We ran GGA-PBEsol on Pb4Se2STe (space group Cmmm) (remark: doubtful: the cell and its end members may not have kept one structure) and found that its E_mix (ref. Pb₄Se₃Te and Pb₄S₃Te, both Cmmm) is -8.235 meV per atom.